Computed values

| Formula | Case | Theory | log10 kf(200 °C) in s⁻¹ | log10 kf(300 °C) in s⁻¹ | log10 kf(400 °C) in s⁻¹ | log10 of the reverse rate constant in s⁻¹ at 300 °C, per site at unit coverages |
|---|---|---|---|---|---|---|
| the reaction SiCl2* → SiCl* + Cl* on Rh(111) precovered with 7.9 CO per nm² | 1.01 nm² cell | harmonic transition-state theory on RPBE//rev-vdW-DF2 | 7.2 | 8.2 | 8.9 | 7.8 |